Compound & Symmetry & System & Functional & Remark & Result & measured \\
\hline
C49 TiSi2 & Cmcm & (001) surface, 8.9 Å film & DFT (PBEsol) & - & E_vac − E_F 4.5 eV & TiSi2 (Fddd): work function = 4 eV (approximate mid-value of reported values) \\
Al2PSb & Cm & (010) surface, 4.1 Å film & HSE06@PBE & - & electron affinity χ 3.5 eV & - \\
GeSiN2O & P21 & - & DFT (PBEsol) & - & volume 13 Å³ per atom & - \\
Li2NbBiO6 & #148 & - & MACE-MPA-0 (machine-learned potential) & without LO-TO splitting & highest optical phonon frequency at Γ 711 cm-1 & - \\
PbSb2O6-type strontium metaantimonate(10-11) surface & #162 & 3.5 Å slab & DFT (PBEsol) & - & surface formation energy 0.9 J/m² & - \\
SiTe2 (silicon ditelluride) & #122 & (110)-oriented surface, 11.1 Å slab & PET-MAD-S 1.6 (machine-learned potential) & - & surface formation energy 0.4 J/m² & - \\
In2GaPAs2(100) surface & #44 & 4.2 Å slab & PW91 & - & VBM depth below vacuum 5.3 eV & - \\
Si2CN4 & #41 & - & PBE0@PBE & - & calculated E_gap 6.5 eV & - \\